thermal ALD of Mo on Mo(110) from MoO2(acac)2, then CH3CH2I, then H2 (doses: 10 Pa for 2 s then 100 Pa for 10 s then 100 Pa for 10 s, with 5 s purges, acac: acetylacetonate) was studied in a mean-field microkinetic model on r²SCAN+rVV10//rev-vdW-DF2 (worse than guessing on published processes) (remark: this model missed its lab check; the model has no sink for the precursor's carbon, so any that stays limits growth; no growth of Mo, with solid MoC favoured; that may be false, as this functional puts deposition too far uphill; not yet steady), where its net Mo growth per cycle (400 °C) equals 0.0060 atoms/nm².
A vacancy of O in α-quartz SiO2 (space group P3221) (charge +2, atom: Si with 3 O at 1.54 to 1.56 Å, 2.2 Å from the defect) was studied in r²SCAN ΔSCF (remark: such values missed their lab check; the frozen core may make Si's shifts 10 to 20% too large), where its core-level Si 2p binding-energy shift (relative to the perfect crystal) equals 3.06 eV, its initial-state part of the Si 2p shift (relative to the perfect crystal) equals 3.05 eV and its final-state (screening) part of the Si 2p shift (relative to the perfect crystal) equals 0.01 eV.
Within r2SCAN, an In atom (bonded to 5 O; 2.80 Å from the defect) at interstitial H (charge -1; as H on metal; nearest metals In at 1.9 Å, In at 2.1 Å, In at 2.8 Å, In at 2.8 Å and Zn at 2.9 Å) in low-density a-InGaZnO<sub>4</sub> (ρ = 4.75 g/cm³) (remark: not checked against measurements; a learned potential made the glass; the structure isn't a minimum in HSE06; usually not the lowest form at this charge; without the cell's charged background, about 0.2 eV higher per unit of positive charge; with the core hole its sign may differ) is found to have an initial-state In 1s binding-energy shift (relative to its element's mean in the defect-free film) of -0.17 eV and an initial-state In 1s binding-energy shift (relative to the same atom without the defect) of -0.27 eV.
Within r²SCAN ΔSCF on r²SCAN+rVV10 geometries, a surface Zr atom (bonded to 6 O, and to Cl of the adsorbate; 1.3 Å below the adsorbate-free surface's top heavy atom; one of 4 alike) beside reacted SiCl4 (split into Cl3Si (on O and Zr) and Cl (on Zr)) on clean (-111)-oriented monoclinic ZrO<sub>2</sub> surface (coverage 0.75 per nm²) (remark: its lab check passed, but had no case like this; its calibration, in a metal, may not carry over; other products may be lower; less sure for a transition metal in a compound) is found to have a core-level Zr 3d5/2 binding energy (from the vacuum level of the adsorbate-free surface, calibrated to one measured line) of 186.80 eV.
Interstitial H (charge 0; as H on metal; nearest metals Zn at 1.7 Å, In at 1.9 Å, In at 3.4 Å, In at 3.5 Å and Zn at 3.6 Å) in amorphous In-Ga-Zn-O (In:Ga:Zn = 3:1:1) was studied in r2SCAN (remark: not checked against measurements; a learned potential made the glass; the structure isn't a minimum in HSE06; this form is never the stable one in HSE06), where its standard deviation of the whole ESR pattern from In, Ga and H hyperfine splittings equals 14.5 mT, its standard deviation of the whole ESR pattern from In, Ga and H hyperfine splittings (without the nucleus that adds most) equals 12.8 mT and its participation ratio of the spin (as a share of a cell of about 170 atoms) equals 0.055.
Within r²SCAN+rVV10//rev-vdW-DF2, the TiCl4* + AlCl3* ⟶ AlCl4* + TiCl3* step at the Al-terminated γ-TiAl (110) slab (remark: the same calculation in rev-vdW-DF2 missed its lab check; close to its periodic image, so may depend on the cell's size; the slab's lower magnetic state isn't used) is found to have an activation barrier from the separately adsorbed reactants of 1.00 eV.
MoCl2 adsorbed on Si-terminated Mo5Si3(110) was studied in r²SCAN+rVV10//rev-vdW-DF2 (remark: the same calculation in rev-vdW-DF2 missed its lab check), where its formation energy (against Mo(s), HCl(g) and H2(g)) equals -2.70 eV.
A Zn atom (bonded to 4 O and 1 H; to 4 O without the defect; 1.94 Å from the defect) at interstitial H (charge -1; as H on metal; nearest metals Zn at 1.7 Å, Zn at 1.8 Å, Zn at 1.9 Å, In at 3.3 Å and In at 3.3 Å) in amorphous In-Ga-Zn-O (In:Ga:Zn = 5:1:3) was studied in r2SCAN (remark: such values missed their lab check; a learned potential made the glass; usually not the lowest form at this charge), where its quadrupole coupling C_Q of ⁶⁷Zn equals 12.5 MHz and its field-gradient asymmetry η equals 0.46.
An O atom (bonded to 3 In; to 4 In without the defect; 3.10 Å from the defect) at an O vacancy (charge 0; the missing O was bonded to 4 In; nearest metals In at 1.8 Å, In at 2.2 Å, In at 2.9 Å, In at 3.0 Å and In at 3.1 Å) in In<sub>2</sub>O<sub>3</sub> with an amorphous structure was studied in LAK on r²SCAN geometries (remark: such values missed their lab check; a learned potential made the glass; it may ionize in a larger cell; includes a lasting rearrangement of the glass), where its quadrupole coupling C_Q of ¹⁷O equals 4.70 MHz.
gaseous ReCp(CO)2(py) (py: pyridine) was studied in PBE0-D3(BJ), where its dipole moment equals 6.72 D, its HOMO energy equals -5.47 eV, its calculated HOMO-LUMO gap equals 3.66 eV, its zero-point energy equals 507.7 kJ/mol, its standard entropy at 298 K equals 511 J/(mol K) and its harmonic wavenumber of the strongest infrared band equals 1975 cm-1.
the dissociative attachment process e + RuCl(CO) → Cl + Ru(CO)⁻ in the gas phase was studied in B2GP-PLYP-D3(BJ)//ωB97X-D3(BJ) (remark: not checked against measurements; a ground state's spin is unsure; spin-contaminated), where its thermochemical threshold energy at 0 K equals 2.38 eV.
Within r²SCAN+rVV10//rev-vdW-DF2, the elementary reaction Ta(NH)Br<sub>4</sub>* + H* → Ta(NH)Br<sub>3</sub>* + HBr* on ε-TaN(10-11) with N termination (remark: this method puts whole depositions too far uphill) is found to have a reaction energy (each species adsorbed separately) of 1.80 eV.
Al-terminated θ-CuAl2(110) with 8.0 O atoms per nm², deposited at random and annealed (mean of 2 samples, cut with its top layer 1.35 Å above the next (Al) layer, termination variant 1, 163 Å² surface cell) was studied in PBEsol + Boltzmann transport (remark: the same calculation in r2SCAN missed its lab check on pure metals), where its diffuseness 1 - p of electron scattering (share of drift momentum lost, 0 if specular) equals 0.750, its added resistivity times thickness per surface of a thick film (averaged over current directions) equals 9.36 μΩ cm nm, its added resistivity times thickness per surface of a thick film (current along [001]) equals 9.27 μΩ cm nm and its added resistivity times thickness per surface of a thick film (current along [1-10]) equals 9.43 μΩ cm nm.
near-interface regular oxygen atom, a-HfO<sub>2</sub> on a-InGa<sub>3</sub>Zn<sub>2</sub>O<sub>8</sub> (1.4 Å into the amorphous InGa3Zn2O8 from interface 1, total charge +1, reaction: O-H → H on another O, sought towards the channel's middle) was studied in HSE06 (remark: one path at one site in one model; not checked against measurements), where its forward barrier equals 0.13 eV.
the gas-phase dissociation ZrCl4(NMe3)⁺ (in loosely held pieces) → ZrCl4 + NMe3⁺ was studied in ωB97M-V//ωB97X-D3(BJ) (remark: not checked against measurements), where its dissociation energy at 0 K equals 0.30 eV.
gaseous VO (name: vanadium monoxide) was studied in ωB97M-V//ωB97X-D3(BJ), where its V 4s share of the extra electron's orbital in the relaxed anion equals 78 %, its share of the extra electron's orbital in the relaxed anion that lies outside the free atoms' occupied shells equals 16 % and its root-mean-square radius of the extra electron's orbital in the relaxed anion equals 2.4 Å.
the reaction RuO(C2H5)F3* + H* → RuOF3* + C2H6* on Ru(0001) was studied in r²SCAN+rVV10//rev-vdW-DF2 (remark: this method puts whole depositions too far uphill), where its reaction energy (each species adsorbed separately) equals 0.22 eV.
the gas-phase reaction WF4(OH)2 → WF3(OH)2 + F was studied in a collision-limit estimate on ωB97M-V//PBE0-D3(BJ) (remark: not checked against measurements), where its log10 of an upper bound on the high-pressure rate constant in s⁻¹ (200 °C) equals -31.7, its log10 of an upper bound on the high-pressure rate constant in s⁻¹ (300 °C) equals -23.2 and its log10 of an upper bound on the high-pressure rate constant in s⁻¹ (400 °C) equals -17.3.
amorphous solid Cu<sub>80</sub>N<sub>20</sub> (melt-quenched) was studied in r²SCAN on PBEsol geometries (remark: some light atoms bonded to each other; partly a metal with trapped N2 molecules; its elements have begun to separate, so it may depend on the cell's size; not fully relaxed; a learned potential made the glass), where its density of states at the Fermi level equals 0.25 states/(eV atom).
Within CCSD(T)//ωB97X-D3(BJ), the gas-phase protolysis MoOCl4 + CH3CH(CH3)OH → MoO(CH3CH(CH3)O)Cl3 + HCl (remark: the same calculation in ωB97M-V missed its lab check on transition metals' reaction enthalpies) is found to have a reaction enthalpy at 298 K of -49.2 kJ/mol.
Within binary-encounter-Bethe (BEB) theory on Hartree-Fock orbitals with an ωB97M-V threshold, gaseous B(vinyl) (name: vinylboron) (remark: not checked against measurements) is found to have an electron-impact ionization rate coefficient (Maxwellian electrons, kT = 2 eV) of 3.9e-16 m³/s, an electron-impact ionization rate coefficient (Maxwellian electrons, kT = 3 eV) of 2.4e-15 m³/s, an electron-impact ionization rate coefficient (Maxwellian electrons, kT = 5 eV) of 1.3e-14 m³/s and an electron-impact ionization rate coefficient (Maxwellian electrons, kT = 10 eV) of 5.6e-14 m³/s.
interstitial K in amorphous Y<sub>2</sub>O<sub>3</sub> (charge +1, mean over cells) was studied in r²SCAN+rVV10 on r²SCAN geometries (remark: not checked against measurements; a learned potential made the glass), where its barrier to migrate 10 Å from its lowest site equals 3.48 eV.
Within r2SCAN, a Ga atom (bonded to 4 O; 3.42 Å from the defect) at an O vacancy holding two H (charge 0; as two H on metals; the missing O was bonded to 1 Ga and 3 Zn; nearest metals Zn at 1.7 Å, Zn at 1.9 Å, Zn at 1.9 Å, Ga at 2.4 Å and In at 3.5 Å) in amorphous In-Ga-Zn oxide (In:Ga:Zn = 1:2:1) (remark: not checked against measurements; a learned potential made the glass; includes a lasting rearrangement of the glass; with the core hole its sign may differ) is found to have an initial-state Ga 1s binding-energy shift (relative to its element's mean in the defect-free film) of -0.05 eV and an initial-state Ga 1s binding-energy shift (relative to the same atom without the defect) of 0.01 eV.
the gas-phase oxidative addition Ru(C2H5)Cp(CO) + H2O → RuH(C2H5)Cp(OH)(CO) was studied in r²SCAN-D4//ωB97X-D3(BJ) (remark: the same calculation in ωB97M-V missed its lab check on transition metals' reaction enthalpies; a species has a lower, rearranged form), where its reaction enthalpy at 298 K equals 44.9 kJ/mol.
the bimolecular gas-phase insertion step SiCl<sub>2</sub> + TaI<sub>5</sub> → Ta(SiCl<sub>2</sub>I)I<sub>4</sub> was studied in ωB97M-V//ωB97X-D3(BJ) (remark: this method missed its lab check on transition metals' reaction enthalpies; the bond is only partly broken in the product), where its reaction enthalpy at 298 K equals -126.0 kJ/mol, its Gibbs energy of reaction at 100 °C and 1 bar equals -57.4 kJ/mol, its Gibbs energy of reaction at 200 °C and 1 bar equals -38.2 kJ/mol, its Gibbs energy of reaction at 300 °C and 1 bar equals -19.1 kJ/mol and its Gibbs energy of reaction at 400 °C and 1 bar equals -0.1 kJ/mol.
A Cl-for-C substitution (Cl<sub>C</sub>) in 4H-silicon carbide (4H polytype, charge 0, spin 1/2, on the hexagonal site of C, about Cs symmetry, nucleus: Cl with 3 Si at 2.20 to 2.51 Å, part of the defect, 2.51 Å from the atom with the most spin) was studied in r²SCAN on HSE06 geometries (remark: the isotropic part lacks core polarization; in a test radical the isotropic part was over 25% off the all-electron value), where its isotropic ³⁵Cl hyperfine coupling a equals 40.4 MHz and its axial ³⁵Cl hyperfine coupling b (A∥ = a + 2b) equals 2.09 MHz.
a pair of neutral K and Hf atoms in vacuum (lowest electronic state found, classical scattering by the repulsive part of the potential, by centre-of-mass energy) was studied in scalar-relativistic PBE0 (remark: not checked against measurements), where its momentum-transfer cross section (at 100 eV) equals 4.35 Å², its momentum-transfer cross section (at 300 eV) equals 2.63 Å², its momentum-transfer cross section (at 1000 eV) equals 1.40 Å² and its momentum-transfer cross section (at 3000 eV) equals 0.729 Å².
The reaction [C6H5N]H* + AlMe3 → [C6H5N]AlMe2* + CH4 (AlMe3 = trimethylaluminium) at a full inhibitor layer of aniline (bound by aniline + OH* → C6H6N* + H2O; 4.5 per nm²), less one molecule per cell, on amorphous Al<sub>2</sub>O<sub>3</sub> with 7.2 OH/nm² (1.11 nm² cell) was studied in r²SCAN+rVV10 (remark: one patch of a glass that a learned potential made; the slab has a lower form), where its Bader charge of the reacting N atom at the transition state equals -1.74 e, its Bader charge of the reacting H atom at the transition state equals 0.34 e, its Bader charge of the reacting Al atom at the transition state equals 2.41 e and its Bader charge of the reacting C atom at the transition state equals -0.60 e.
Sn on Al's site in zinc-blende AlAs (space group F-43m) (charge +1, no free-carrier scattering, 1e20 defects/cm³) was studied in HSE06 (partly with r²SCAN force constants) + T-matrix and Boltzmann transport (remark: the same calculation in r2SCAN missed its lab check on dopants that give free carriers), where its lattice thermal conductivity at 300 K (with only the defect's mass change) equals 41.8 W/(m K).
polar orthorhombic (Pca21) Hf<sub>0.75</sub>Zr<sub>0.25</sub>O<sub>2</sub> with Sc on 6.25% of the cation sites and compensating vacancies on 1.56% of the O sites (stress-free, one quasi-random Hf23Zr7Sc2O63 cell, single domain, axis 1 the long one and 3 along the polarization as counted from fluorite) was studied in PBEsol (remark: not checked against measurements), where its piezoelectric constant d33 equals -1.8 pm/V, its piezoelectric constant d31 equals -2.1 pm/V, its piezoelectric constant d32 equals -2.2 pm/V, its piezoelectric constant d15 equals -2.3 pm/V, its piezoelectric constant d24 equals 8.2 pm/V and its piezoelectric constant d33,f of a clamped film (along c) equals -3.20 pm/V.
the aqueous oxidation of the Si-Si bond of Si(OH)-Si across the dimer of a nine-atom cage cut from Si(100) and capped with H (a cluster model of silicon) by H2O2 (3 further explicit waters, etchant at 1 mol/L, multistep oxidation) was studied in LC-ωPBE-D3(BJ)/SMD//B3LYP-D4 (remark: this method missed its lab check; the change with temperature is unreliable), where its log10 of the Eyring rate per bond in s⁻¹ (80 °C, 1 mol/L of etchant) equals -5.1.
A metal with a share of the trapped electrons at an O vacancy holding one H (charge -1; with two electrons trapped on metals) in amorphous In-Ga-Zn-O (In:Ga:Zn = 1:3:6) was studied in r²SCAN ΔSCF (remark: not checked against measurements; a learned potential made the glass; without the cell's charged background, about 0.2 eV higher per unit of positive charge; most sites may ionize in a larger cell; some sites include a lasting rearrangement of the glass; most sites are probably less stable than at charge +1), where its core-level Zn 2p binding-energy shift (relative to its element's mean in the defect-free film, mean over 9 sites where that is Zn) equals -0.12 eV, its core-level Zn 2p binding-energy shift (relative to its element's mean in the defect-free film, lowest of 9 sites where that is Zn) equals -0.75 eV and its core-level Zn 2p binding-energy shift (relative to its element's mean in the defect-free film, highest of 9 sites where that is Zn) equals 0.38 eV.